Simulation summary

GGA-PBEsol gives Al6GaN7 (R3m) (at 5 GPa) a lattice constant a of 3.083 Å, a unit cell dimension c of 52.86 Å, a mass density of 3.774 g/cm³, an average distance from each atom to its closest neighbor of 1.882 Å, a minimum first-shell distance around Al of 1.871 Å and a longest Al–neighbour distance in the first coordination sphere of 1.886 Å.
Measurements on Co (Fm-3m) find a = 3.544 Å (γ (β), face-centered cubic) and a density of 8.8 g/cm³ (fcc, 298 K). GGA-PBEsol predicts that Co (Fm-3m) has a lattice constant a of 3.476 Å, a mass density of 9.323 g/cm³ and an average distance from each atom to its closest neighbor of 2.458 Å.
PBE+D3(BJ) predicts that TaMoS2Se2 (P3m1) (at 6 GPa) has a lattice constant a of 3.230 Å, a unit cell dimension c of 11.75 Å, a mass density of 7.802 g/cm³, an average distance from each atom to its closest neighbor of 2.453 Å, a minimum first-shell distance around S of 2.395 Å and a longest S–neighbour distance in the first coordination sphere of 2.428 Å.
GGA-PBE predicts that Au2Ni3Sn2 (Cm) (uniaxial strain ∥ [010]: -1.6%) has a lattice constant a of 11.79 Å, a unit-cell parameter b of 4.008 Å, a unit cell dimension c of 5.371 Å, a mass density of 11.31 g/cm³, an average distance from each atom to its closest neighbor of 2.552 Å and a minimum first-shell distance around Ni of 2.465 Å.
GGA-PBE predicts that GeSiO4 (Cm) (-3% biaxial strain in the (100) plane) has a lattice constant a of 9.896 Å, a unit-cell parameter b of 10.20 Å, a unit cell dimension c of 4.984 Å, a mass density of 2.466 g/cm³, an average distance from each atom to its closest neighbor of 1.671 Å and a minimum first-shell distance around Si of 1.632 Å.
GGA-PBEsol predicts that Ba2HgFeS4 (P4/mmm) (+0.5% biaxial strain in the (110) plane) has a lattice constant a of 4.546 Å, a unit cell dimension c of 10.64 Å, a mass density of 4.979 g/cm³, an average distance from each atom to its closest neighbor of 2.517 Å, a minimum first-shell distance around S of 2.273 Å and a longest S–neighbour distance in the first coordination sphere of 2.364 Å.
PBE+U gives BaCoMn6O12 (R-3) a lattice constant a of 10.73 Å and a unit cell dimension c of 6.480 Å.
GGA-PBEsol predicts that Br2HMgNa (Pmmm) (at 1 GPa) has a lattice constant a of 3.675 Å, a unit-cell parameter b of 3.720 Å, a unit cell dimension c of 7.378 Å, a mass density of 3.425 g/cm³, an average distance from each atom to its closest neighbor of 2.446 Å and a minimum first-shell distance around H of 1.838 Å.